Simulation summary

CuMgCoF6 (space group C2/c) by r²SCAN+U -> conduction-band effective mass 8.30 mₑ
Sr2RuGa6 (space group P-3m1, trigonal) by r²SCAN -> modulus of the ruthenium nuclear quadrupole coupling e²Qq/h 6.93 MHz, highest zero-field quadrupole resonance frequency of the Ru nuclei 2.08 MHz, zz component of the Ga electric-field-gradient tensor in its principal axis system -8.91 ×10²¹ V/m², Ga quadrupolar asymmetry parameter ηQ 0.12, modulus of the gallium nuclear quadrupole coupling e²Qq/h 36.8 MHz, highest zero-field quadrupole resonance frequency of the Ga nuclei 18.5 MHz
TmMn6Sn6 (space group P6/mmm, hexagonal) by r²SCAN -> Mn spin moment magnitude (with SOC, without 4f moments) 3.57 μ_B, net non-4f spin moment including spin–orbit interaction 0.06 μB per formula unit
BaAuSn2 (space group Cmcm, orthorhombic) by r²SCAN -> formation energy per atom -0.68 eV atom⁻¹
TmAgSn (space group P-62m, hexagonal) by r²SCAN -> closest Ag–Sn contact distance 2.81 angstrom, closest Tm–Sn contact distance 3.10 angstrom
PtIn6Ge2 (space group P-62m, hexagonal) by r²SCAN -> unscreened Drude plasma energy 5.48 eV, minimum unscreened plasma energy over polarizations 5.20 eV, first (lowest) plasmon energy 12.75 eV, plasmonic figure of merit −ε′/ε″ at 633 nm 0.75, percentage of solar radiation absorbed by an opaque slab 23 %, light transmittance τv of a 10 nm layer 12 %
FeRuIr3 (space group C2/m) by r²SCAN -> maximum sphere-projected spin moment 3.05 μ_B
LiMnAs2O7 (space group P1, triclinic) by r²SCAN+U -> V/N 11.6 Å^3/atom